{"compound": "4H-silicon carbide", "system": "S_Si, 4H polytype, charge -1, spin 1/2, on the quasi-cubic site of Si, about Cs symmetry, nucleus: C with 4 Si at 1.88 to 1.92 Å, 3.14 Å from the atom with the most spin", "method": "r2SCAN on HSE06 geometries", "N↑ − N↓ in the atom's Voronoi cell [electrons]": 0.013}
{"compound": "o-hafnia", "space_group": "Pca2₁", "system": "Ta_Hf–Mg_Hf pair, charge 0, spin 1/2, about C1 symmetry, nucleus: Ta with 7 O at 1.86 to 2.22 Å, part of the defect, 3.49 Å from the atom with the most spin", "method": "DFT-HSE06", "remark": "this charge is never the stable one; the electron may be partly the host's own", "N↑ − N↓ in the atom's Voronoi cell [electrons]": -0.001, "N_d↑ − N_d↓ in the atom's PAW sphere [electrons]": -0.001}